Computed values

MS1 gives Ti₂NbIr₉ (P-3m1, no. 164) (remark: doubtful: it includes the strain energy of another functional's geometry) an energy of mixing ΔE_mix (reference states: TiIr₃ and NbIr₃, both in space group Pm-3m) of -9.531 meV/atom.